First-principles data

Q: What does DFT-HSE06 give for a substitutional Ir impurity at the Zr site in monoclinic ZrO2 [P2_1/c] (charge -2, spin 1/2, about C1 symmetry, nucleus: Zr with 7 O at 2.05 to 2.22 Å, 3.58 Å from the atom with the most spin) (remark: not checked against measurements; this charge is never the stable one)?
A: The quadrupole coupling eQVzz/h of ⁹¹Zr is -20.2 MHz and the field-gradient asymmetry η is 0.11.